DFT results

formula  space group  system  method  remark  density of states within about 0.2 eV of the Fermi level [states/eV per atom]
Ir1 Ni1 Sr1 Zn1(11-20) slab  R3m, rhombohedral  4.2 Å thick  HSEsol  -  0.407
Pd2 Y1 Zn4(100) slab  P4_2/mnm, tetragonal  3.7 Å thick  DFT-PBEsol  doubtful  0.616